Calculated properties

- NaCrSe$_{2}$ in P$\bar{3}$m1, trigonal: r2SCAN+rVV10 maximum spin magnetic moment on a single atom 3.070 Bohr magnetons [measured: NaCrSe2 (R-3m): ordered moment = 2.3 μB (for Cr, neutron diffraction)]
- TiTa$_{2}$NbC$_{4}$ in I$\bar{4}$m2, tetragonal, (100) face, 8.8-Å-thick slab: GGA-PBEsol calculated band gap 0.00 eV
- K$_{2}$PdF$_{4}$ in P4/mmm, tetragonal, neutral F vacancy, 28 atoms/cell: DFT-LDA M$_{tot}$ per cell 1 Bohr magnetons, maximum spin magnetic moment on a single atom 0.688 Bohr magnetons
- ordered Ga$_{0.625}$Al$_{0.375}$P$_{0.75}$As$_{0.25}$ in Cm, monoclinic, C replacing P (site 4 of 6), 1-in-12 replacement: DFT-LDA (remark: doubtful: it includes the strain energy of another functional's geometry) ΔE$_{sub}$ 2.94 eV
- rutile MoO$_{2}$ in P4$_{2}$/mnm, tetragonal, (110) face, 13.9-Å-thick slab: PET-MAD-S 1.6 (machine-learned potential) surface formation energy 1.41 J/m²
- Bi$_{2}$Te$_{3}$, sheet: MS1 VBM depth below vacuum 5.34 eV
- CrB-type ScGa, (100) face, 11.9-Å-thick slab: HISS (remark: doubtful: it includes the strain energy of another functional's geometry) surface formation energy 1.72 J/m²
- Ta$_{4}$Ru$_{3}$Al in P4/mmm, tetragonal, (110) face, 10.6-Å-thick slab: GGA-PBEsol WF 4.52 eV
- CrRhPtPd in Pm, neutral Rh-on-Cr antisite, 32-atom cell: GGA-PBEsol DOS within ~0.4 eV of E$_{F}$ 0.971 states/eV per atom, spin polarization near the Fermi level 6.56 %, M$_{tot}$ per cell 0.442 Bohr magnetons, maximum spin magnetic moment on a single atom 1.664 Bohr magnetons
- HfCrRuAl in F-43m: MACE-MPA-0 (machine-learned potential) E$_{form}$ -0.40 eV/atom
- Hf$_{4}$RuRh$_{3}$ in I4/mmm, tetragonal: PET-MAD-S 1.6 (machine-learned potential) wavenumber of the lowest-lying optical phonon at the Brillouin zone centre (negative if imaginary) 55.22 cm-1
- BaPt$_{2}$In in R$\bar{3}$m, rhombohedral, (11$\bar{2}$0) face, 4.6-Å-thick slab: r²SCAN DOS within ~0.2 eV of E$_{F}$ 0.404 states/eV per atom